Calculated properties

- monoclinic Sn3Ge3N8 (C2, monoclinic): DFT (r2SCAN) lattice constant a 10.03 Å, lattice parameter b 7.192 Å, c-axis length 7.012 Å
- monoclinic YLuTa2O8 (C2, monoclinic): DFT (PBE) lattice constant a 7.004 Å, lattice parameter b 11.02 Å, c-axis length 5.083 Å
- orthorhombic Ru5Pt3 (Pmm2, orthorhombic): DFT (PBE) lattice constant a 2.755 Å, lattice parameter b 4.385 Å, c-axis length 9.586 Å
- InAlNSb (R3m), O substituting for N, 1 in 7: DFT (LDA) lattice constant a 3.876 Å, c-axis length 19.44 Å, avg. dopant–NN distance 1.782 Å, volume change per atom 1.094 %
- orthorhombic PdNiGeSi (Pmn2_1, orthorhombic): DFT (PBE) lattice constant a 3.436 Å, lattice parameter b 5.590 Å, c-axis length 6.029 Å, density ρ 7.623 g/cc, mean nearest-neighbour distance 2.393 Å, shortest interatomic distance d_min 2.353 Å
- MoVS2Te2 (P-6m2), Cl substituting for S, 12.5% Cl: PBE+D3(BJ) lattice constant a 3.294 Å, c-axis length 12.89 Å, mean distance between the dopant and its 3 nearest neighbours 2.525 Å, volume change per atom 1.085 %
- monoclinic ZrTi3Si3Ge (Pm, monoclinic), substitutional Sb on the Si site (SbSi) (site 2 of 3), (001) biaxial strain ε_∥ = +2.4% (ordered-cell indexing), 8.33% Sb: DFT (PBEsol) lattice constant a 5.215 Å, lattice parameter b 3.731 Å, c-axis length 7.112 Å, mean distance between the dopant and its 9 nearest neighbours 2.749 Å, volume change per atom 1.124 %
- ferroelectric orthorhombic HfO2, substitutional La on the Hf site (LaHf), substituted fraction x = 1/8: DFT (r2SCAN) lattice constant a 5.244 Å, lattice parameter b 5.144 Å, c-axis length 5.162 Å, mean distance between the dopant and its 7 nearest neighbours 2.418 Å, volume change per atom 5.654 %
- rhombohedral InScCdO4 (R3m, rhombohedral), substitutional N on the O site (NO) (next to 3 Sc), substituted fraction x = 1/16: DFT (PBEsol) lattice constant a 3.471 Å, c-axis length 27.60 Å, mean distance between the dopant and its 3 nearest neighbours 2.048 Å, volume change per atom 0.702 %
- tetragonal Sr2ZrTiO6 (I4/m, tetragonal): DFT (PBE) lattice constant a 5.683 Å, c-axis length 8.152 Å, density ρ 5.176 g/cc, mean nearest-neighbour distance 2.125 Å, shortest interatomic distance d_min 1.983 Å
- TiMoS3Te (P3m1): rev-vdW-DF2 lattice constant a 3.297 Å, c-axis length 12.80 Å
- monoclinic LuScTa2O8 (P2, monoclinic), substitutional Ir on the Ta site (IrTa) (site 1 of 2), substituted fraction x = 1/4: DFT (PBEsol) lattice constant a 4.868 Å, lattice parameter b 5.646 Å, c-axis length 5.173 Å, mean distance between the dopant and its 6 nearest neighbours 1.976 Å, volume change per atom -0.518 %
- Ir2P (Fm-3m), B substituting for P, 1 in 8: DFT (PBE) lattice constant a 5.562 Å, mean distance between the dopant and its 8 nearest neighbours 2.364 Å, volume change per atom -1.490 %
- monoclinic Y2TaNbO8 (C2, monoclinic), substitutional N on the O site (NO) (site 4 of 4), substituted fraction x = 1/16: DFT (PBEsol) lattice constant a 7.020 Å, lattice parameter b 10.93 Å, c-axis length 5.063 Å, avg. dopant–NN distance 1.928 Å, volume change per atom 0.787 %
- MoReS2Te2 (Imm2), P substituting for S (next to 1 Mo and 2 Re), 12.5% P: DFT (r2SCAN) lattice constant a 7.026 Å, lattice parameter b 7.328 Å, c-axis length 10.34 Å, mean distance between the dopant and its 3 nearest neighbours 2.366 Å, volume change per atom 0.011 %
- monoclinic YSc5GaN7 (Cm, monoclinic): DFT (PBEsol) lattice constant a 10.55 Å, lattice parameter b 3.179 Å, c-axis length 9.645 Å, lattice angle β of the conventional cell 96.75 deg